First-principles data

Compound & Symmetry & System & Theory & Result \\
\hline
C28H15N5 & P-1, No. 2 & 1 GPa & SOGGA11 & density of states within about 0.4 eV of the Fermi level 0.106 states/eV per atom \\
Y4Sb3Se & Pmm2, No. 25 & - & BEEF-vdW & volume 29.6 Å³ per atom \\
CsRbIn2Br4 & C2 & C2 order with 100% unlike pairs & r²SCAN & volume 40.6 Å³ per atom \\
Ga2SiSe & Pmm2, No. 25 & - & GGA-PBEsol & volume 23.3 Å³ per atom \\